HSE06 run on rhombohedral Pt3In4 (R-3m, no. 166), In_Pt (q = 0) (next to 6 In and 2 Pt), calculated in a cell of 28 atoms finished: density of states within about 0.4 eV of the Fermi energy = 0.349 states/eV per atom